At the DFT (r2SCAN) level, Ra2Ag5CmS6 in C2/m shows a DOS-weighted average of E − E_VBM over occupied S 3p states of -2.57 eV.
At the r2SCAN+U level, LaMo(PO4)2 in P-3m1 shows a DOS effective mass md* of the conduction band of 15 m0, a conduction band effective density of states Nc at 300 K of 1.5e+21 cm^-3, an energy separation to the next conduction band of the same spin of 0.00 eV, a hole eff. mass of 4.1 m0, a density of states effective mass of holes of 9.8 m0 and a Nv at 300 K of 7.7e+20 cm^-3.
At the r2SCAN+U+rVV10 level, Fe7Sb10O18Br8 in P-1 shows a hull distance of 0.0 meV/atom, a crystal density of 5.20 g cm⁻³ and a SOC-corrected formation energy of -1.346 eV atom⁻¹.
At the DFT (r2SCAN) level, Sm2MgGe2 in P4/mbm shows a shear modulus of elasticity of 56.9 GPa, a Young's modulus of 136 GPa, a Poisson ratio of 0.20, a crystal density of 6.63 g cm⁻³, a bulk modulus (K) of 74.4 GPa and a universal elastic anisotropy (AU) of 0.54.
According to r2SCAN+rVV10, Cs3Tm2YS6 in C2/m has an effective hole mass parallel to b of 0.70 m0, an effective hole mass parallel to a of 0.70 m0 and a hole effective mass perpendicular to the ab plane of 5.0 m0.
At the hybrid DFT (HSE06) level, Na5SbS4Cl2 in Amm2 shows a calculated smallest direct gap of 3.49 eV, a calculated Eg (with SOC) of 3.36 eV and a calculated SOC-corrected minimum direct gap of 3.50 eV.
According to r2SCAN+rVV10, Cs4KMg3Br12 in Im-3m has a formation energy of -1.77 eV atom⁻¹.
According to DFT (r2SCAN), MnFe2Ge3 in Cmmm has a formation energy of -0.04 eV atom⁻¹.
According to r2SCAN shifted to the HSE06 gap, Ba5Ru2O9(O2) in C2/c has a long-wavelength refractive index of 2.19, an ion-clamped dielectric constant of 4.78, a refractive index at 589 nm of 2.31, a long-wavelength Δn of 0.075, a 589 nm birefringence of 0.116 and an E_onset (direct absorption, α = 1/μm) of 2.78 eV.
At the DFT (r2SCAN) level, Sc2Pt2Ga3Ge in Cm shows a partial DOS of Sc 3d states at EF per eV and Sc atom of 0.47, a partial DOS of Pt 5d states at EF per eV and Pt atom of 0.12, a partial DOS of Ga 4s states at EF per eV and Ga atom of 0.013, a partial DOS of Ga 4p states at EF per eV and Ga atom of 0.14, a partial DOS of Ge 4s states at EF per eV and Ge atom of 0.015 and a partial DOS of Ge 4p states at EF per eV and Ge atom of 0.13.
At the DFT (r2SCAN) level, Ba3Lu2TcO9 in P-3m1 shows an electric field gradient Vzz at Lu of -0.41 ×10²¹ V/m², an asymmetry parameter of the electric field gradient at Lu of 0.00, a magnitude of CQ(Lu) of 34.4 MHz, a highest-frequency Lu NQR line of 7.38 MHz, an electric field gradient Vzz at Tc of -11.6 ×10²¹ V/m² and an asymmetry parameter of the electric field gradient at Tc of 0.00.
According to DFT (r2SCAN), Zr2RhPt5 in Pbam has a bare plasma frequency ωpl of 3.31 eV, a root mean square (RMS) electron velocity on the Fermi surface of 3.83 ×10⁵ m/s, a ρλ of 20.1 ×10⁻¹⁶ Ω m², a minimum plasma frequency of 3.23 eV, a largest principal plasma frequency of 3.42 eV and a ρλ along the most favorable axis of 19.2 ×10⁻¹⁶ Ω m².
According to DFT (r2SCAN), SnNbSe2 in P6_3/mmc has a density of states at the Fermi level of 0.30 per eV per atom.
According to r2SCAN+U, Pb3Mn5V2O16 in P-3m1 has a ⟨q_Bader⟩(Pb) of 1.49 e, a ⟨q_Bader⟩(Mn) of 1.85 e, a ⟨q_Bader⟩(V) of 2.25 e and a ⟨q_Bader⟩(O) of -1.14 e.
At the DFT (r2SCAN) level, Cs2RbVO4 in P2_1/m shows a V–O nearest-neighbor distance of 1.71 Å, a Rb–O nearest-neighbor distance of 2.72 Å and a Cs–O nearest-neighbor distance of 2.96 Å.
At the DFT (r2SCAN) level, Pd5AgZn4 in P4/mmm shows a reflectance at 450 nm of 50 %, a reflectance at 550 nm of 57 %, a reflectance at 633 nm of 64 % and a reflectance at 650 nm of 65 %.